Simulation summary

optB88-vdW predicts that MoPt2Se4Te2 in P-3m1 has a calculated VBM–CBM gap of 0.00 eV.
LAK predicts that LiYTe2 in I4_1/amd (remark: doubtful: it includes the strain energy of another functional's geometry) has a heat of formation of -1.37 eV per atom.
LDA predicts that SnSe2O6 in P2_1/c (ε_biax = +2.4% in the (100) plane, all other strains zero) has an energy relative to the unstrained structure of 5.248 meV/atom and a ⟨σ_∥⟩ (tension positive) of 2.368 GPa.
MS0 gives hexagonal molybdenum monophosphide a ρ_0λ within the basal plane of 12.99 10⁻¹⁶ Ω m² and a c-axis resistivity–mean free path product of 9.274 10⁻¹⁶ Ω m².